| Compound | Theory | Remark | log10 of the thermal desorption rate constant k$_{des}$ in s⁻¹ at 200 °C | log10 of the thermal desorption rate constant k$_{des}$ in s⁻¹ at 300 °C | log10 of the thermal desorption rate constant k$_{des}$ in s⁻¹ at 400 °C |
|---|---|---|---|---|---|
| F adatom on Al-terminated NiAl(100) | detailed balance with unit sticking on rev-vdW-DF2 | this method missed its lab check on binding energies | -49.4 | -38.3 | -30.5 |